Simulation summary

crystal  symmetry  case  theory  remark  result
PbSrS₂  I4₁/amd  -  r2SCAN+rVV10  -  calculated density 5.57 g/cm³; decomposition energy (negative if stable) 7 meV/atom; E_coh 4.38 eV atom⁻¹
Pd₅La  P6/mmm  -  GGA-PBEsol  -  calculated density 10.35 g/cm³; decomposition energy (negative if stable) -22 meV/atom; DOS at the Fermi level 0.98 per eV per atom
Cu₄PdY  F4̄3m  -  r²SCAN  -  calculated density 8.67 g/cm³; decomposition energy (negative if stable) -19 meV/atom; E_coh 4.32 eV atom⁻¹; DOS at the Fermi level 0.65 per eV per atom
CdZn3Be4Se8  P-42m  -  r²SCAN  -  net magnetization 0.00 Bohr magnetons per atom
VS₂  P6̄2c  -  r2SCAN+rVV10  -  calculated density 3.47 g/cm³; decomposition energy (negative if stable) 24 meV/atom; E_coh 4.74 eV atom⁻¹
AlLaLi₂O₄  P3₁21  -  HSE  -  atomic volume 11.3 Å^3/atom
ZrHf₂LiSe₆  P3̄1m  -  r²SCAN  -  net magnetization 0.00 Bohr magnetons per atom
LiCu3Ti2O6  C2/m  -  the study of doping limits (r2SCAN, against HSE06's band edges)  -  p-type Fermi level limit above E_v 0.36 eV; n-type doping limit below the conduction band minimum 0.92 eV
(331) AgI surface  Fm3̄m  -  r2SCAN+rVV10  -  ionization potential 5.74 eV
CdCuGeO₄  Pnma  -  HSE  -  max. atomic moment 0.77 μB; J_s 0.00 T; FM stabilisation energy against the most favourable competing order -1 meV per magnetic atom
Cs2Cu3GaS4  Ibam  -  r²SCAN  -  formation energy -0.84 eV atom⁻¹
Be₃BaO₄  P6₃22  -  r²SCAN  -  K_0 144 GPa
CrYF₆  R3̄  -  r²SCAN  -  K_0 11 GPa
(210) cubic double perovskite MoCaBa₂O₆ surface  -  -  r²SCAN  -  γ_surf 1.03 J/m2
Nb₃HfC₃  I4₁32  -  r²SCAN  -  shear modulus G 136 GPa; modulus of elasticity in tension 342 GPa
(101) SnGe₂O₆ surface  P4₂/mnm  -  r2SCAN+rVV10  -  ionization potential 8.22 eV
BeY₂C₂  I4/mmm  -  r2SCAN+rVV10  -  shear modulus G 46 GPa; modulus of elasticity in tension 122 GPa
Hf₂Te  P4/nmm  -  r2SCAN+D3  -  area-normalized exfoliation energy 34.4 meV Å⁻²; exfoliation energy without dispersion correction 7.2 meV Å⁻²
Ni5AlSi  P4/mmm  -  r²SCAN  -  atomic volume 11.5 Å^3/atom
Mo₃Mn₂Ni₃N₈  Cm  -  r²SCAN  -  shear modulus G 139 GPa; modulus of elasticity in tension 355 GPa
Na₂B₅C₂N₃  C2/c  -  r²SCAN  -  K_0 113 GPa
WTeO5  P21  -  HSE  -  theoretical lowest direct bandgap 2.76 eV; theoretical band gap with SOC 2.69 eV
Cu5Sb4Te5  Imm2  (501) surface  r²SCAN  -  γ_surf 0.37 J/m2
Th2Fe2I  P63/mmc  -  r²SCAN  the magnetic order is undecided  max. atomic moment 2.27 μB; J_s 0.00 T; magnitude of the spin polarization at the Fermi level 0.00 %; FM stabilisation energy against the most favourable competing order -2 meV per magnetic atom